First-principles data

The band of the bend of OH bonded to Si (mixed with the Si-O stretch of OH bonded to Si; motion of the slab's own bonds; 2 modes per cell) at the reacting site after the step O-MoOCl3* + H → O-MoOCl2* + HCl (earlier: MoOCl4 binds at O-H and loses Cl as HCl) on SiO2(101) (α-cristobalite, 4.9 single silanols/nm²) (cell area 1.6 nm²) was studied in r2SCAN+rVV10 (remark: such values missed their lab check in r2SCAN+rVV10; the product may have lower forms), where its harmonic wavenumber of the band's lowest mode equals 884 cm-1 and its harmonic wavenumber of the band's highest mode equals 916 cm-1.